Calculated properties

adsorbed CH$_{3}$CH$_{2}$CH$_{2}$CH$_{2}$ on Ni/Si-terminated NiSi(111); rev-vdW-DF2; shortest C-Si distance (adsorbate C, surface Si): 1.91 angstrom; r$_{max}$(C–C), adsorbate-internal bonds: 1.53 angstrom
(101) surface of α-cristobalite SiO$_{2}$ with 4.9 Q³ silanols/nm², band of the antisymmetric deformation of CH3 bonded to Si (2 modes per cell) at the reacting site after the step O-H* + SiMe2(NMe2)2 → O-SiMe(NMe2)2* + CH4, cell area 1.6 nm²; r2SCAN+rVV10 (remark: such values missed their lab check in r2SCAN+rVV10; the product may have lower forms); intensity-weighted harmonic frequency ΣI_iω_i/ΣI_i: 1445 cm⁻¹; ω$_{harm}$ (D in place of H): 1041 cm⁻¹
boron-doped wurtzite GaN (8.33% of cation sites), (0001) film, equibiaxial strain -3%, one SQS realization, cell contents Ga$_{44}$B$_{4}$N$_{48}$; r2SCAN (remark: the same calculation in r2SCAN+rVV10 missed its lab check); electronic dielectric constant in the basal plane: 5.16; ε∞ (E ∥ c): 5.62
bare AlN(10-10), C atom (bonded to 3 H and C; one of 2 alike) of intact adsorbed iPrOH, coverage 1.08 per nm²; PBEsol ΔSCF on r2SCAN+rVV10 geometries (remark: its lab check passed, but had no case like this; at best metastable, as a reacted form is lower); C 1s binding energy (referenced to the vacuum level of the adsorbate-free surface, calibrated to one measured line): 290.50 eV
gas-phase reaction Hf(N(CH3)2)3Cp + SiH3NHSiH3 → Hf(N(SiH3)2)(N(CH3)2)2Cp + HN(CH3)2, second reactant: a molecular model of an imide bridge; surface modeled: silicon nitride; transition-state theory with Eckart tunneling on r2SCAN-D4//ωB97X-D3(BJ) (remark: not checked against measurements); log10 k at 100 °C (high-pressure limit, k in cm³ molecule⁻¹ s⁻¹): -19.6; log10 k at 200 °C (high-pressure limit, k in cm³ molecule⁻¹ s⁻¹): -19.2; log10 k at 300 °C (high-pressure limit, k in cm³ molecule⁻¹ s⁻¹): -18.8; log10 k at 400 °C (high-pressure limit, k in cm³ molecule⁻¹ s⁻¹): -18.5
[Ti(C$_{3}$H$_{6}$NO$_{3}$)(OH)$_{3}$(H$_{2}$O)] species in an aqueous medium, octahedral, singlet, ligand bound by 1 amine N and 1 carboxyl O, protonated at alcohol O; ligand, in any protonation state: L-serinate; ωB97M-V/SMD//B3LYP-D4 with 12 explicit outer waters; total charge on the outer waters from IAO population analysis: 0.00 e
bare (111) face of platinum, reaction [C2H3O2]* + MoCl5 → Cl* + [C2H3O2]MoCl4* at a full inhibitor layer of acetic acid (bound by AcOH → C2H3O2* + ½ H2; 7.2 per nm²), 1.67 nm² supercell; r2SCAN+rVV10 (remark: not checked against measurements; an unconfirmed saddle; the adsorbed precursor is ionized, so this holds only at about one per cell); E$_{a}$ from the adsorbed state: 2.95 eV
amorphous InGaZnO$_{4}$ with OH (rearranged, 6.9 HF adsorbed per nm²), 1.16 nm² surface cell; r2SCAN+rVV10 (remark: a rebuilt layer, which a real surface needn't reach; from a provisional projection; one patch of a glass that a learned potential made); ⟨ICOHP⟩ of intact Ga–O back bonds, before modification, surface Ga sites taking up 1 added F: -6.19 eV; ICOHP_avg,after of retained Ga–O back bonds for surface Ga coordinated by 1 added F: -5.93 eV
tetragonal (P42/nmc) ZrO$_{2}$ co-doped with Al on 6.25% and Ga on 6.25% of the cation sites, with compensating vacancies on 3.12% of the O sites, fully relaxed, single Zr$_{28}$Al$_{2}$Ga$_{2}$O$_{62}$ SQS; r2SCAN (remark: not checked against measurements; the tetragonal cell is distorted, and is tetragonal only on average); mean optical dielectric constant: 4.84
isolated neutral Si–V diatomic system, lowest-lying state found, measured from the free-atom dissociation limit; scalar-relativistic r2SCAN (remark: not checked against measurements); pair interaction energy at an interatomic distance of 0.45 Å: 939.0 eV; pair interaction energy at an interatomic distance of 0.5 Å: 697.7 eV; pair interaction energy at an interatomic distance of 0.6 Å: 415.4 eV; pair interaction energy at an interatomic distance of 0.7 Å: 266.4 eV
C interstitial inside the layer of free-standing monolayer 1T-PtSe$_{2}$; dielectric-dependent range-separated hybrid r2SCAN; favored charge state with the Fermi energy at the gap centre: 0.00 e; stable charge state, max.: 1 e; lower limit of the stable charge-state range: -1 e
amorphous In-Ga-Zn oxide (In:Ga:Zn = 2:1:2), In atom (neighbours O at 2.16, 2.18, 2.18, 2.18 and 2.22 Å; nearest metal Zn at 3.05 Å; 1.96 Å from the defect) with the most spin in its sphere at an O vacancy (charge +1; the missing O was bonded to 2 In and 1 Zn; nearest metals In at 2.0 Å, In at 2.1 Å, Zn at 2.3 Å, Zn at 2.9 Å and Ga at 3.6 Å); HSE06 on r2SCAN geometries (remark: not checked against measurements; a learned potential made the glass; it may ionize in a larger cell; this method's Ga and In couplings were 30 to 70% too small in two measured radicals; the isotropic part lacks core polarization; this form is never the stable one in HSE06); isotropic ¹¹⁵In HFCC: 1999 MHz; smallest-magnitude principal value of the ¹¹⁵In hyperfine tensor: 1944 MHz; A$_{mid}$(¹¹⁵In) (hyperfine principal value of intermediate magnitude): 1946 MHz; principal ¹¹⁵In hyperfine coupling constant of greatest magnitude: 2106 MHz